melt-quenched amorphous Fe<sub>73</sub>Hf<sub>15</sub>Si<sub>12</sub> / r²SCAN (remark: a learned potential made the glass; some cells are partly ordered; this method failed its lab check) / lattice thermal conductivity κ<sub>L</sub> at 300 K: 0.59 W/(m·K)
amorphous Co59B26Fe15 / r²SCAN (remark: a learned potential made the glass; this method failed its lab check) / lattice thermal conductivity κ<sub>L</sub> at 300 K: 0.89 W/(m·K)
melt-quenched amorphous Fe<sub>60</sub>Ni<sub>21</sub>Zr<sub>19</sub> / r²SCAN (remark: a learned potential made the glass; this method failed its lab check) / lattice thermal conductivity κ<sub>L</sub> at 300 K: 0.80 W/(m·K)
amorphous Ni82B6P6Si6 / r²SCAN (remark: a learned potential made the glass; this method failed its lab check) / lattice thermal conductivity κ<sub>L</sub> at 300 K: 0.94 W/(m·K)
melt-quenched amorphous Co<sub>63</sub>Fe<sub>26</sub>B<sub>11</sub> / r²SCAN (remark: a learned potential made the glass; this method failed its lab check) / lattice thermal conductivity κ<sub>L</sub> at 300 K: 0.97 W/(m·K)
melt-quenched amorphous Fe<sub>82</sub>P<sub>18</sub> / r²SCAN (remark: a learned potential made the glass; some cells are partly ordered; this method failed its lab check) / lattice thermal conductivity κ<sub>L</sub> at 300 K: 0.93 W/(m·K)
amorphous Fe55B35Ta10 / r²SCAN (remark: a learned potential made the glass; this method failed its lab check) / lattice thermal conductivity κ<sub>L</sub> at 300 K: 0.64 W/(m·K)
melt-quenched amorphous Fe<sub>67</sub>Co<sub>18</sub>B<sub>8</sub>P<sub>7</sub> / r²SCAN (remark: a learned potential made the glass; this method failed its lab check) / lattice thermal conductivity κ<sub>L</sub> at 300 K: 0.89 W/(m·K)
melt-quenched amorphous Co<sub>59</sub>Fe<sub>30</sub>Nb<sub>11</sub> / r²SCAN (remark: a learned potential made the glass; this method failed its lab check) / lattice thermal conductivity κ<sub>L</sub> at 300 K: 0.93 W/(m·K)
melt-quenched amorphous Co<sub>63</sub>Nb<sub>13</sub>B<sub>24</sub> / r²SCAN (remark: a learned potential made the glass; this method failed its lab check) / lattice thermal conductivity κ<sub>L</sub> at 300 K: 0.84 W/(m·K)
amorphous W64Fe18P11N7 / r²SCAN (remark: a learned potential made the glass; some cells are partly ordered; this method failed its lab check) / lattice thermal conductivity κ<sub>L</sub> at 300 K: 0.48 W/(m·K)
melt-quenched amorphous Fe<sub>62</sub>W<sub>5</sub>B<sub>33</sub> / r²SCAN (remark: a learned potential made the glass; this method failed its lab check) / lattice thermal conductivity κ<sub>L</sub> at 300 K: 0.75 W/(m·K)
amorphous Fe59B24Ni17 / r²SCAN (remark: a learned potential made the glass; this method failed its lab check) / lattice thermal conductivity κ<sub>L</sub> at 300 K: 0.92 W/(m·K)
melt-quenched amorphous Fe<sub>67</sub>B<sub>33</sub> / r²SCAN (remark: a learned potential made the glass; this method failed its lab check) / lattice thermal conductivity κ<sub>L</sub> at 300 K: 0.86 W/(m·K)
amorphous Fe52Co28Zr20 / r²SCAN (remark: a learned potential made the glass; some cells are partly ordered; this method failed its lab check) / lattice thermal conductivity κ<sub>L</sub> at 300 K: 0.78 W/(m·K)
melt-quenched amorphous Fe<sub>91</sub>Ta<sub>9</sub> / r²SCAN (remark: a learned potential made the glass; some cells are partly ordered; this method failed its lab check) / lattice thermal conductivity κ<sub>L</sub> at 300 K: 0.74 W/(m·K)